DFT results

1. GdInI6 [C2, No. 5]: r2SCAN+rVV10 quadrupole coupling size (In) 22.5 MHz, highest NQR line (In) 3.68 MHz
2. Hf2Mn2Si2C [C2/m]: r2SCAN mean Bader charge (Hf) 1.73 e, mean Bader charge (Mn) 0.18 e, mean Bader charge (Si) -1.03 e, mean Bader charge (C) -1.76 e
3. In2TeS2 [I41md, No. 109]: r2SCAN+rVV10 calculated least direct gap slope with log volume -0.41 eV, hydrostatic bulk modulus 20.0 GPa
4. La2Cu3Sn [Fmmm, No. 69]: r2SCAN width of hyperbolic range 0.00 eV, mean interband ε2 from 800 to 2500 nm 39
5. BaLaBiO4 [Imma, No. 74]: r2SCAN distance to the next valence band 0.30 eV
6. Fe2VGa [Fm-3m]: r2SCAN wavelength (dip in reflectance) 630 nm, reflectance (dip in reflectance) 51 %
7. Zr5S4 [I4/m, No. 87]: r2SCAN bulk modulus 95 GPa
8. Nb4WMn5 [P4/mmm, No. 123]: r2SCAN volume 14 Å³ per atom
9. Fe3GaSi2 [P6/mmm, No. 191]: r2SCAN (remark: metallic, and in good metals electrons carry most of the heat) bulk over shear modulus 1.54, longitudinal sound speed 6.83 km/s, transverse sound speed 4.03 km/s, mean sound speed 4.46 km/s, Debye temperature 558 K, minimum lattice thermal conductivity 1.5 W/(m K)
10. BaLaAu2Sb2 [P63/mmc, No. 194]: r2SCAN+rVV10 states at the Fermi level per eV per atom of its element (Ba 5d) 0.33, states at the Fermi level per eV per atom of its element (La 5d) 0.87, states at the Fermi level per eV per atom of its element (La 4f) 0.052, states at the Fermi level per eV per atom of its element (Au 5d) 0.089, states at the Fermi level per eV per atom of its element (Sb 5s) 0.004, states at the Fermi level per eV per atom of its element (Sb 5p) 0.24
11. PaHf2Se6 [C2/m]: r2SCAN+rVV10 states at the Fermi level 0.31 per eV per atom
12. YSn [Pnma]: r2SCAN permittivity at 633 nm (ε1) 8.0, permittivity at 633 nm (ε2) 16
13. InW3O9 [P6mm, No. 183]: r2SCAN+U interband ε2 (0.5 eV) 2.2, interband ε2 (0.75 eV) 0.65, interband ε2 (1 eV) 0.31, interband ε2 (1.25 eV) 0.16, interband ε2 (1.5 eV) 0.09, interband ε2 (2 eV) 0.03
14. SrMg2Ag2 [I4/mmm, No. 139]: r2SCAN absorption of a small sphere in water (400 to 700 nm) 27 μm²/μm³, absorption of a small sphere in water (700 to 1350 nm) 2.6 μm²/μm³
15. RbLiGd2S4 [Cmcm, No. 63]: r2SCAN largest spin moment within a sphere 6.97 μB, best other order less best altermagnet -2.7 meV per magnetic atom
16. MgHfO3 [R-3, No. 148]: GW (G₀W₀@r2SCAN) calculated band gap 7.6 eV
17. SrCoN3 [Cmcm, No. 63]: HSE06 calculated band gap 0.0 eV
18. Co2NbTe3 [P21/m, No. 11]: HSE06 calculated band gap 0.0 eV
19. La2Ru3Ge5 [Ibam, No. 72]: r2SCAN mean interband ε2 from 800 to 2500 nm 29
20. Ca2InS4 [P-1]: r2SCAN electrons per atom (filled shells, In 5s) 0.9, band centre from the valence band top (filled shells, In 5s) -6.52 eV, electrons per atom (filled shells, In 5p) 1.5, electrons per atom (filled shells, S 3p) 5.0, band centre from the valence band top (filled shells, S 3p) -2.29 eV
21. CePdGa3 [Cmcm]: r2SCAN largest spin moment within a sphere 0.99 μB
22. Sr3ScTi2O9 [P-3m1, No. 164]: r2SCAN reflectance (450 nm) 15 %, reflectance (550 nm) 12 %, reflectance (633 nm) 11 %, reflectance (650 nm) 10 %
23. BaNi6Ga4 [P-6m2, No. 187]: r2SCAN unscreened plasma energy of free electrons 3.26 eV, lowest plasmon 12.69 eV, plasmonic quality −ε1/ε2 at 633 nm 0.27, sunlight absorbed by an opaque piece 40 %, daylight through a 10 nm film 27 %, width of hyperbolic range 0.00 eV
24. La2Au3As3 [P63/mcm, No. 193]: r2SCAN+rVV10 calculated band gap with spin-orbit coupling 0.00 eV